Computed values

DFT-r2SCAN run on PdFeCl4 [I-4], neutral Fe-on-Pd antisite, 24-atom cell, from the pure elements finished: E_form = -0.68 eV
PET-MAD-S 1.6 (machine-learned potential) run on ZnRhRuTi [#99], neutral titanium-on-ruthenium antisite (TiRu), 32-atom cell, from the pure elements finished: E_form = 0.69 eV
rev-vdW-DF2 run on Ir2RhAl3 [P4/mmm], neutral Rh vacancy, 24-atom cell, from the pure elements (remark: doubtful: it includes the strain energy of another functional's geometry) finished: E_form = 2.04 eV
MACE-MPA-0 (machine-learned potential) run on Ga4InCuO8 [#216], neutral oxygen-site vacancy (VO) (next to 3 Ga and 1 In), 28-atom cell, from the pure elements finished: E_form = 4.24 eV